diamond-structure Si (Fd-3m) in which Sb replaces 0.781% of the atoms (N_Sb = 3.9×10²⁰ cm⁻³), neutral dopants on a regular lattice, r2SCAN cell of the dopant-free crystal, SOC off by LAK on r2SCAN geometries (remark: not checked against measurements) → shift of the valence band maximum on doping, referenced to the host atomic cores -0.021 eV, unfolded spectral weight of the valence band maximum 100 %, Sb-projected weight of the valence-band edge 1.3 %, change in CBM energy due to doping, with the host atom cores as reference -0.036 eV, remaining spectral weight at the bottom of the conduction band 99 %, Sb-projected weight of the conduction-band edge 3.0 %
the reaction BBB* → B2* + B* on Si-terminated PtSi(011) (axes b < a < c) by harmonic transition-state theory on rev-vdW-DF2 (remark: this method missed its lab check on barriers; the surface itself rearranges; a lower minimum than the products' lies just after the saddle) → log₁₀(k_−1/s⁻¹), reverse step, per site with θ = 1 for each reacting adsorbate, T = 300 °C 11.6
amorphous HfO2 with 6.7 OH per nm², band of the O-H stretch of hydrogen-bonded OH bonded to two Hf (the lower in wavenumber of 2 such; one mode per cell), 1.2 nm² cell by GGA-PBEsol (remark: not checked against measurements; one small patch, and a learned potential made the glass) → infrared intensity I_⊥ (per cell, field perpendicular to the surface plane) 250 km/mol
two-atom system of uncharged Ga and Ge in free space, lowest electronic state found, relative to the separated-atom limit by scalar-relativistic Hartree-Fock (remark: not checked against measurements) → interatomic potential energy U(r) at r = 2 Å 0.160 eV, interatomic potential energy U(r) at r = 2.2 Å -0.987 eV